Calculated properties

formula; case; method; remark; integrated IR absorption intensity per cell, polarised along the surface normal [km/mol]
α-cristobalite SiO2(101) with a single-silanol density of 4.9 nm⁻²; "band of the bend of OH bonded to Si (the higher in wavenumber of 2 such; one mode per cell) at the reacting site after the step B-O-H* + HfCl4 → B-O-HfCl3* + HCl (earlier: BCl3 binds at O-H and loses Cl as HCl, then H2O replaces the grafted group's Cl with OH, releasing HCl (twice)), cell covering 1.6 square nanometres"; r2SCAN+rVV10; "not checked against measurements; the product may have lower forms"; 9.6
bare Mo(110); "band of the skeletal bend at C bonded to three C and Ru (the 3rd highest in wavenumber of 3 such; 2 modes per cell) at the reacting site after the step Ru(dmbd)(CO)3 → Ru(dmbd)(CO)2* + CO* (dmbd = 2,3-dimethylbutadiene), 1.1 nm² cell"; rev-vdW-DF2; "not checked against measurements; the product may have lower forms"; 1.4